When an In atom (bonded to 5 O at 2.08 to 2.58 Å) in a-In–Ga–Zn–O with cation ratio In:Ga:Zn = 2:2:1 (defect-free, quenched sample 5) is calculated with LAK on r2SCAN geometries (remark: such values missed their lab check, which had only other elements; a learned potential made the glass), the nuclear quadrupole interaction constant C_Q(¹¹⁵In) is -192 MHz.
When an In atom (bonded to 5 O; 3.82 Å from the defect) at an O vacancy holding one H (charge +1; as H on metal; the missing O was bonded to 3 In; nearest metals In at 2.0 Å, In at 2.0 Å, In at 2.2 Å, Ga at 3.5 Å and Zn at 3.7 Å) in a-In–Ga–Zn–O with cation ratio In:Ga:Zn = 3:1:2 is calculated with HSE06 on r2SCAN geometries (remark: such values missed their lab check, which had only other elements; a learned potential made the glass), the nuclear quadrupole interaction constant C_Q(¹¹⁵In) is 270 MHz.
When an In atom (bonded to 6 O at 2.11 to 2.25 Å) in amorphous In-Ga oxide (In:Ga = 1:1) (defect-free, quenched sample 1) is calculated with r²SCAN (remark: such values missed their lab check, which had only other elements; a learned potential made the glass), the nuclear quadrupole interaction constant C_Q(¹¹⁵In) is -142 MHz and the η_Q is 0.86.
We ran r2SCAN with semicore states on an In atom (bonded to 5 O at 2.08 to 2.16 Å) in a-In–Ga–Zn–O with cation ratio In:Ga:Zn = 2:1:3 (defect-free, quenched sample 2) (remark: such values missed their lab check, which had only other elements; a learned potential made the glass) and found that its nuclear quadrupole interaction constant C_Q(¹¹⁵In) is 177 MHz.
We ran HSE06 on r2SCAN geometries on an In atom (bonded to 6 O at 2.05 to 2.43 Å) in a-In–Ga–Zn–O with cation ratio In:Ga:Zn = 5:1:6 (defect-free, quenched sample 2) (remark: such values missed their lab check, which had only other elements; a learned potential made the glass) and found that its nuclear quadrupole interaction constant C_Q(¹¹⁵In) is -253 MHz.
When an In atom (with a share of the trapped electrons; neighbours O at 2.12, 2.25, 2.26 and 2.30 Å; nearest metal Zn at 2.90 Å; 2.6 Å from the defect) at interstitial H (charge -1; as a hydroxyl; nearest metals In at 2.6 Å, Zn at 2.6 Å, In at 2.6 Å, In at 2.6 Å and Zn at 2.7 Å) in amorphous In-Ga-Zn oxide (In:Ga:Zn = 2:1:1) is calculated with HSE06 on r2SCAN geometries (remark: such values missed their lab check, which had only other elements; a learned potential made the glass; it may ionize in a larger cell; metals trap two of the electrons, and in HSE06 such forms are almost never as stable as charge +1), the nuclear quadrupole interaction constant C_Q(¹¹⁵In) is -162 MHz and the η_Q is 0.82.
When an In atom (bonded to 5 O; to 6 O without the defect; 2.42 Å from the defect) at an O vacancy (charge 0; the missing O was bonded to 4 In; nearest metals In at 1.8 Å, In at 2.2 Å, In at 2.3 Å, In at 2.4 Å and Ga at 3.6 Å) in amorphous oxide of In and Ga in the atomic ratio 3:1 is calculated with HSE06 on r2SCAN geometries (remark: such values missed their lab check, which had only other elements; a learned potential made the glass), the nuclear quadrupole interaction constant C_Q(¹¹⁵In) is -253 MHz.
When an In atom (with a share of the trapped electrons; neighbours O at 2.06, 2.20, 2.27 and 2.54 Å; nearest metal In at 2.88 Å; 1.86 Å from the defect) at an O vacancy (charge 0; the missing O was bonded to 3 In; nearest metals In at 1.9 Å, In at 2.0 Å, In at 2.1 Å, Zn at 2.9 Å and Ga at 3.4 Å) in InGaZnO4 (amorphous, quench rate = 3 K/ps) is calculated with LAK on r2SCAN geometries (remark: such values missed their lab check, which had only other elements; a learned potential made the glass; the sign means little, as η is near 1), the nuclear quadrupole interaction constant C_Q(¹¹⁵In) is 306 MHz and the η_Q is 0.93.
We ran r²SCAN on an In atom (bonded to 5 O; 3.61 Å from the defect) at interstitial H (charge -1; as a hydroxyl; nearest metals Zn at 2.3 Å, Zn at 2.4 Å, In at 2.5 Å, In at 2.7 Å and In at 3.3 Å) in a-In–Ga–Zn–O with cation ratio In:Ga:Zn = 2:1:2 (remark: such values missed their lab check, which had only other elements; a learned potential made the glass; metals trap two of the electrons, and in HSE06 such forms are almost never as stable as charge +1; includes a lasting rearrangement of the glass) and found that its nuclear quadrupole interaction constant C_Q(¹¹⁵In) is 197 MHz and its η_Q is 0.68.
When an In atom (bonded to 6 O at 2.10 to 2.22 Å) in amorphous In-Ga-Zn oxide (In:Ga:Zn = 1:2:1) (defect-free, quenched sample 3) is calculated with r²SCAN (remark: such values missed their lab check, which had only other elements; a learned potential made the glass), the nuclear quadrupole interaction constant C_Q(¹¹⁵In) is -153 MHz and the η_Q is 0.25.
When an In atom (with a share of the trapped electrons; neighbours O at 2.14, 2.16, 2.23 and 2.24 Å; nearest metal In at 2.90 Å; 1.81 Å from the defect) at an O vacancy (charge 0; the missing O was bonded to 2 In and 1 Ga; nearest metals In at 1.5 Å, In at 1.8 Å, Ga at 1.9 Å, Ga at 3.5 Å and In at 3.6 Å) in amorphous oxide of In and Ga in the atomic ratio 2:1 is calculated with r²SCAN (remark: such values missed their lab check, which had only other elements; a learned potential made the glass), the nuclear quadrupole interaction constant C_Q(¹¹⁵In) is 274 MHz and the η_Q is 0.36.
When an In atom (bonded to 5 O; 2.64 Å from the defect) at interstitial H (charge +1; as a hydroxyl; nearest metals Zn at 2.4 Å, Zn at 2.4 Å, In at 2.6 Å, Zn at 2.8 Å and Zn at 2.9 Å) in amorphous In-Ga-Zn oxide (In:Ga:Zn = 3:1:1) is calculated with r²SCAN (remark: such values missed their lab check, which had only other elements; a learned potential made the glass), the nuclear quadrupole interaction constant C_Q(¹¹⁵In) is -149 MHz and the η_Q is 0.60.
We ran HSE06 on r2SCAN geometries on an In atom (bonded to 6 O; 3.68 Å from the defect) at an O vacancy (charge +2; the missing O was bonded to 3 In; nearest metals In at 2.2 Å, In at 2.4 Å, In at 2.6 Å, In at 3.2 Å and Zn at 3.3 Å) in amorphous In-Zn oxide (In:Zn = 2:1) (remark: such values missed their lab check, which had only other elements; a learned potential made the glass) and found that its nuclear quadrupole interaction constant C_Q(¹¹⁵In) is -191 MHz.
We ran HSE06 on r2SCAN geometries on an In atom (bonded to 5 O; 3.11 Å from the defect) at an O vacancy holding two H (charge 0; as two H on metals; the missing O was bonded to 2 In, 1 Ga and 1 Zn; nearest metals Ga at 2.2 Å, Zn at 2.2 Å, In at 2.2 Å, In at 2.3 Å and In at 3.6 Å) in a-In–Ga–Zn–O with cation ratio In:Ga:Zn = 10:1:1 (remark: such values missed their lab check, which had only other elements; a learned potential made the glass; the sign means little, as η is near 1) and found that its nuclear quadrupole interaction constant C_Q(¹¹⁵In) is -180 MHz.
When an In atom (neighbours O at 2.15, 2.15, 2.17, 2.21, 2.22 and 2.44 Å; nearest metal In at 3.24 Å; 2.68 Å from the defect) at interstitial H (charge +1; as a hydroxyl; nearest metals Zn at 2.3 Å, In at 2.6 Å, In at 2.7 Å, In at 2.7 Å and Zn at 3.0 Å) in a-In–Ga–Zn–O with cation ratio In:Ga:Zn = 5:1:3 is calculated with HSE06 on r2SCAN geometries (remark: such values missed their lab check, which had only other elements; a learned potential made the glass), the nuclear quadrupole interaction constant C_Q(¹¹⁵In) is 81 MHz and the η_Q is 0.33.
We ran LAK on r2SCAN geometries on an In atom (bonded to 5 O at 2.07 to 2.20 Å) in amorphous In-Ga-Zn oxide (In:Ga:Zn = 4:2:3) (defect-free, quenched sample 6) (remark: such values missed their lab check, which had only other elements; a learned potential made the glass) and found that its nuclear quadrupole interaction constant C_Q(¹¹⁵In) is 240 MHz.